Compound; System; Functional; Remark; Electric quadrupole coupling constant C_Q of the O-17 nucleus [MHz]; Electric field gradient asymmetry parameter
amorphous InZnO_x (In/Zn = 1/2); "O atom (bonded to 2 In and 2 Zn; 2.55 Å from the defect) at two interstitial H from a split H2 (charge 0; as one H on metal and a hydroxyl; the metals nearest to either H are Zn at 1.6 Å, Zn at 2.4 Å, Zn at 2.4 Å, Zn at 2.5 Å and In at 2.6 Å)"; r2SCAN; "such values missed their lab check; a learned potential made the glass"; 1.72; 0.39